DFT results

formula	case	functional	remark	result
CH3O-covered Al/Cu-terminated η2-CuAl(001) surface (axes b < c < a)	periodic surface cell of 1.23 square nanometres	r2SCAN+rVV10//rev-vdW-DF2	not checked against measurements; the surface itself rearranges; may be far too high, as forms that rebuild the surface were set aside	mean energy of formation per adspecies at a surface density of 8.9 nm⁻², relative to CH4(g), H2O(g) and H2(g) -0.10 eV; mean energy of formation per adspecies at a surface density of 9.7 nm⁻², relative to CH4(g), H2O(g) and H2(g) 0.07 eV
an adlayer of NH on Al-terminated Ni2Al3(10-11)	1.21 nm² cell	r2SCAN+rVV10//rev-vdW-DF2	not checked against measurements	average formation energy per adsorbate at a coverage of 0.8 nm⁻², relative to gas-phase NH3 and H2 -1.33 eV; average formation energy per adsorbate at a coverage of 2.5 nm⁻², relative to gas-phase NH3 and H2 -1.35 eV; average formation energy per adsorbate at a coverage of 4.1 nm⁻², relative to gas-phase NH3 and H2 -1.34 eV
Al-terminated D023-ZrAl3(110) covered by a CHC adlayer	periodic surface cell of 1.47 square nanometres	RPBE//rev-vdW-DF2	not checked against measurements; the surface itself rearranges	average formation energy per adsorbate at a coverage of 5.4 nm⁻², relative to gas-phase CH4 and H2 3.68 eV; average formation energy per adsorbate at a coverage of 6.8 nm⁻², relative to gas-phase CH4 and H2 3.76 eV; average formation energy per adsorbate at a coverage of 8.2 nm⁻², relative to gas-phase CH4 and H2 3.87 eV; average formation energy per adsorbate at a coverage of 11.6 nm⁻², relative to gas-phase CH4 and H2 4.10 eV
adsorbed CHC on the (100) surface of rhodium	periodic surface cell of 1.16 square nanometres	RPBE//rev-vdW-DF2	a forced packing, past saturation	average formation energy per adsorbate at a coverage of 10.3 nm⁻², relative to gas-phase CH4 and H2 3.80 eV; average formation energy per adsorbate at a coverage of 11.2 nm⁻², relative to gas-phase CH4 and H2 4.06 eV